First-principles data

1. CHC* → C2* + H* on the Si-terminated NbSi2(10-12) surface: r2SCAN+rVV10//rev-vdW-DF2 (remark: the same calculation in rev-vdW-DF2 missed its lab check) forward activation barrier from the adsorbed reactant 1.78 eV
2. CH2C(a) → CHC(a) + H(a) on the Ir(111) facet: rev-vdW-DF2 (remark: this method missed its lab check) forward activation barrier from the adsorbed reactant 1.44 eV